Simulation summary

Calculations on C8H7SbS2 (P2_1) with N12 yield a calculated band gap of 0.61 eV.